Crystal; Space group; Functional; Remark; Energy of mixing from Ni2GeO4 and Ni2SiO4 in the Fd-3m structure [meV/atom]
cubic ordered Ni2Si0.5Ge0.5O4; F-43m; PBE+U; doubtful: it includes the strain energy of another functional's geometry; 4.012